Calculated properties

Q: What does DFT-HSE06 give for wurtzite AlN doped with 4.17% Cr on the cation sites (zero external stress, random alloy modelled by one Al₄₆Cr₂N₄₈ SQS, no domain walls) (remark: not checked against measurements)?
A: The piezoelectric constant e33 is 1.66 C/m², the piezoelectric constant e31 is -0.61 C/m², the piezoelectric constant e15 is -0.27 C/m² and the piezoelectric constant e31,f of a clamped film is -1.15 C/m².

Q: What does DFT-PBEsol give for Ca-Ta co-doped wurtzite GaN with 8.33% Ca and 4.17% Ta on the cation sites (zero external stress, random alloy modelled by one Ga₄₂Ca₄Ta₂N₄₈ SQS, no domain walls) (remark: not checked against measurements)?
A: The piezoelectric constant e33 is 0.97 C/m², the piezoelectric constant e31 is -0.42 C/m², the piezoelectric constant e15 is -0.29 C/m² and the piezoelectric constant e31,f of a clamped film is -0.76 C/m².

Q: What does r²SCAN+rVV10 give for wurtzite GaN with B on 4.17% of the cation sites ((0001) film at +3% biaxial strain, one quasi-random Ga46B2N48 cell, single domain) (remark: not checked against measurements)?
A: The piezoelectric constant e33 is 1.13 C/m², the piezoelectric constant e31 is -0.14 C/m², the piezoelectric constant e15 is -0.09 C/m² and the piezoelectric constant e31,f of a clamped film is -0.42 C/m².

Task: estimate the DFT-r2SCAN result for wurtzite ZnO ((0001) film at -3% biaxial strain, single domain) (remark: not checked against measurements).
Answer: piezoelectric constant e33 0.95 C/m², piezoelectric constant e31 -0.85 C/m², piezoelectric constant e15 -0.63 C/m² and piezoelectric constant e31,f of a clamped film -1.27 C/m²

Q: What does r²SCAN+rVV10 give for Mg-Hf co-doped wurtzite Al₀.₇₅Sc₀.₂₅N with 2.08% Mg and 2.08% Hf on the cation sites (zero external stress, random alloy modelled by one Al₃₄Sc₁₂HfMgN₄₈ SQS, no domain walls) (remark: not checked against measurements)?
A: The piezoelectric constant e33 is 2.27 C/m², the piezoelectric constant e31 is -0.71 C/m², the piezoelectric constant e15 is -0.28 C/m² and the piezoelectric constant e31,f of a clamped film is -1.93 C/m².

Q: What does DFT-r2SCAN give for polar orthorhombic Hf₀.₅Zr₀.₅O₂ (space group Pca2_1) with 6.25% of the cations replaced by Al and 6.25% by Ta ((001) film, -2% biaxial strain, Hf₁₄Zr₁₄Al₂Ta₂O₆₄ SQS cell, single domain, axis 1 = long axis, axis 3 ∥ P (fluorite reference)) (remark: not checked against measurements)?
A: The piezoelectric constant e33 is -0.71 C/m², the piezoelectric constant e31 is -1.47 C/m², the piezoelectric constant e32 is -1.70 C/m², the piezoelectric constant e15 is -0.22 C/m² and the piezoelectric constant e24 is 0.71 C/m².

Task: estimate the DFT-r2SCAN result for wurtzite AlN doped with 33.3% La on the cation sites ((0001) film, equibiaxial strain +3%, one SQS realization (Al₃₂La₁₆N₄₈), single polarization domain) (remark: not checked against measurements).
Answer: piezoelectric constant e33 1.51 C/m², piezoelectric constant e31 -0.60 C/m², piezoelectric constant e15 -0.65 C/m² and piezoelectric constant e31,f of a clamped film -1.26 C/m²

Q: What does DFT-PBEsol give for wurtzite GaN with Er on 8.33% of the cation sites (stress-free, one quasi-random Ga44Er4N48 cell, single domain) (remark: not checked against measurements)?
A: The piezoelectric constant e33 is 1.04 C/m², the piezoelectric constant e31 is -0.48 C/m², the piezoelectric constant e15 is -0.29 C/m² and the piezoelectric constant e31,f of a clamped film is -0.82 C/m².

Q: What does DFT-r2SCAN give for wurtzite ZnO doped with 33.3% Mg on the cation sites ((0001) film, equibiaxial strain +1%, one SQS realization (Zn₃₂Mg₁₆O₄₈), single polarization domain) (remark: not checked against measurements)?
A: The piezoelectric constant e33 is 1.57 C/m², the piezoelectric constant e31 is -0.58 C/m², the piezoelectric constant e15 is -0.42 C/m² and the piezoelectric constant e31,f of a clamped film is -1.52 C/m².

Task: estimate the DFT (LDA) result for polar orthorhombic (Pca21) Hf0.5Zr0.5O2 with Al on 6.25% of the cation sites and compensating vacancies on 1.56% of the O sites ((111) film at 0% biaxial strain, one quasi-random Hf15Zr15Al2O63 cell, single domain, axis 1 the long one and 3 along the polarization as counted from fluorite) (remark: not checked against measurements).
Answer: piezoelectric constant e33 -1.47 C/m², piezoelectric constant e31 -1.17 C/m², piezoelectric constant e32 -1.49 C/m², piezoelectric constant e15 -0.21 C/m² and piezoelectric constant e24 0.94 C/m²

Q: What does DFT (LDA) give for B-Gd co-doped wurtzite AlN with 4.17% B and 4.17% Gd on the cation sites (zero external stress, random alloy modelled by one Al₄₄B₂Gd₂N₄₈ SQS, no domain walls) (remark: not checked against measurements)?
A: The piezoelectric constant e33 is 1.65 C/m², the piezoelectric constant e31 is -0.63 C/m², the piezoelectric constant e15 is -0.39 C/m² and the piezoelectric constant e31,f of a clamped film is -1.19 C/m².

Task: estimate the DFT-r2SCAN result for wurtzite GaN with Sc on 41.7% of the cation sites, with the dopants filling adjacent basal planes in turn (stress-free, Ga28Sc20N48 cell, single domain) (remark: not checked against measurements).
Answer: piezoelectric constant e33 1.03 C/m², piezoelectric constant e31 -0.35 C/m², piezoelectric constant e15 -0.31 C/m² and piezoelectric constant e31,f of a clamped film -0.80 C/m²